Simulation summary

initially pristine α-Al2O3(0001) with HCl adsorbed at 15.3 nm⁻², 1.37 nm² surface cell | r2SCAN+rVV10 (remark: a rebuilt layer, which a real surface needn't reach) | mean Bader charge (added H bonded to 1 O): 0.62 e | mean H-O bond length (added H bonded to 1 O): 0.982 Å
(0001)-oriented α-quartz SiO2 taken from a bare surface of siloxane bridges to a loading of 7.0 adsorbed HF per nm², 1.44 nm² surface cell | r2SCAN+rVV10 (remark: a rebuilt layer, which a real surface needn't reach) | mean Bader charge (added H bonded to 1 O): 0.64 e | mean H-O bond length (added H bonded to 1 O): 0.971 Å